{"formula": "MoO3", "sg": "Pm-3m", "xc": "r2SCAN, of the electrons alone, at long wavelengths", "refractive index": 3.440, "birefringence": 0.000, "measured": "MoO3 (Pnma): refractive index = 2.3"}
{"formula": "thallium bismuth sulfide", "sg": "#166", "xc": "r2SCAN, of the electrons alone, at long wavelengths", "refractive index": 3.529, "birefringence": 0.106}
{"formula": "HoBiCd2O6", "sg": "#146", "xc": "PBEsol, of the electrons alone, at long wavelengths", "refractive index": 2.352, "birefringence": 0.057}
{"formula": "neodymium tantalate", "sg": "#36", "xc": "r2SCAN, of the electrons alone, at long wavelengths", "refractive index": 2.152, "birefringence": 0.062}